Calculated properties

AM05 predicts that a (010) slab of ordered Mg0.25Cd0.5Hg0.25Se [Cm, no. 8] (10.7 Å thick film) has an E_vac − E_VBM of 5.76 eV. PBEsol predicts that the (110) surface of AlN [F-43m] (9.3 Å film) has an E_vac − E_VBM of 5.74 eV. Experiment gives AlN (P63mc) an ionisation energy of 9.5 eV (air-exposed epitaxial film, unchanged after sputter and anneal, synchrotron ARUPS). r2SCAN predicts that the (10-10) surface of KAlMo2O8 [P-3m1] (4.9 Å film) has an E_vac − E_VBM of 6.52 eV. LDA predicts that a (11-20) slab of ZnSiN2 (zinc silicon nitride) [P3m1, no. 156] (4.6 Å thick film) has an E_vac − E_VBM of 5.77 eV. PBE+rVV10L gives a (010) slab of AlGaInAs3 [Imm2, no. 44] (8.2 Å thick film) an E_vac − E_VBM of 5.02 eV. PBE predicts that a neutral Se-on-Mo antisite defect (Se_Mo) in a sheet of MoSeTe (supercell size: 36 atoms) (remark: doubtful) has an E_vac − E_VBM of 4.73 eV. r2SCAN predicts that a (11-20) slab of rhombohedral AlBiO3 (10.7 Å thick film) has an E_vac − E_VBM of 6.10 eV. PBE gives a (11-20) film of ZnSiCS (thickness: approx. 8 Å, indexing: ordered cell) an E_vac − E_VBM of 4.80 eV. PBE gives a sheet of GeCr2SiSe6 an E_vac − E_VBM of 5.66 eV. PBE0@PBE predicts that the (10-10) surface of wurtzite GaAs [P63mc] (10.4 Å film) has an E_vac − E_VBM of 5.61 eV. When GaAs (F-43m) is measured, the ionisation energy is 5.56 eV. PBEsol predicts that a (100) slab of SnTiSr2O6 [I4/m, no. 87] (5.6 Å thick film) has an E_vac − E_VBM of 5.50 eV. PW91 gives a (010) slab of InScYN3 [Imm2, no. 44] (4.7 Å thick film) an E_vac − E_VBM of 3.70 eV. rev-vdW-DF2 predicts that a sheet of TiHf2S6 [C2/m, no. 12] (thickness 1 layer) has an E_vac − E_VBM of 6.35 eV. PBEsol predicts that the (010) surface of In3Ga3Sb2As4 [Cm] (12.8 Å film) has an E_vac − E_VBM of 4.59 eV. PBEsol predicts that the (11-20) surface of GeSi3 [P3m1] (5.8 Å film, hydrogen-capped) has an E_vac − E_VBM of 5.13 eV. rev-vdW-DF2 gives a sheet of 3R-molybdenum ditelluride (3 ML) (remark: doubtful) an E_vac − E_VBM of 4.85 eV. Experiment gives MoTe2 (P63/mmc) an ionisation energy of 4.9 eV ((0001) face, photoemission).